{"compound": "Heusler FeCo2Ge", "space_group": "Fm-3m", "system": "-1.2% uniaxial strain along [110]", "method": "LAK", "DOS near E_F (about ±0.2 eV) [states/eV per atom]": 0.145, "spin polarization P close to the Fermi level [%]": 99.61, "largest local spin magnetic moment μ_spin [Bohr magnetons]": 3.128}
{"compound": "antiperovskite Ca3AuN", "method": "hybrid DFT (HSE06)", "DOS near E_F (about ±0.2 eV) [states/eV per atom]": 0.438}
{"compound": "Sr2Cu3Ge", "space_group": "No. 166", "system": "at the lattice parameters of Sr2Pd3Ge", "method": "DFT (r2SCAN)", "DOS near E_F (about ±0.2 eV) [states/eV per atom]": 0.400}
{"compound": "TiTaV2Ge2", "space_group": "No. 99", "method": "SG4", "DOS near E_F (about ±0.2 eV) [states/eV per atom]": 0.449}
{"compound": "CaAg2In", "space_group": "No. 225", "system": "at p = 3 GPa", "method": "rSCAN", "DOS near E_F (about ±0.2 eV) [states/eV per atom]": 0.410, "average v_F [10⁵ m/s]": 8.333}
{"compound": "CrCo2Al", "space_group": "Fm-3m", "system": "+2% biaxial strain in the (001) plane", "method": "rSCAN", "DOS near E_F (about ±0.2 eV) [states/eV per atom]": 0.687, "average v_F [10⁵ m/s]": 1.889, "spin polarization P close to the Fermi level [%]": 86.64, "largest local spin magnetic moment μ_spin [Bohr magnetons]": 1.722}
{"compound": "Pd3S2", "space_group": "No. 155", "method": "SCAN", "DOS near E_F (about ±0.2 eV) [states/eV per atom]": 0.352}
{"compound": "SrCa3Ge4", "space_group": "Cm", "system": "-2% uniaxial strain along [100]", "method": "DFT (r2SCAN)", "DOS near E_F (about ±0.2 eV) [states/eV per atom]": 0.354, "strain-induced change in total energy [meV/atom]": 2.843, "uniaxial stress (+ tensile, − compressive) [GPa]": -1.836}